Simulation summary

CuAg3Au2 (C2/m), (310) surface; r²SCAN; work function: 4.67 eV
ScFeOs2Al2 (P-3m1), (01-11) surface; r²SCAN; work function: 3.93 eV
Ir2 Os1 (102) surface (I4/mmm, #139); r2SCAN+rVV10; work function: 5.30 eV
N2 Ta1 Ti3 (130) surface (Cmcm, #63); r²SCAN; work function: 4.09 eV